rhombohedral S1 Sb2 Te2 (R3m); PBE+D3(BJ); ΔEf -0.2 eV/atom
trigonal Mo4 S2 Se5 Te1 (P3m1), N incorporated on the S sublattice (N(S)) (site 1 of 2), 1/6 substitution; DFT (LDA) (remark: doubtful: it includes the strain energy of another functional's geometry); substitutional energy 1.6 eV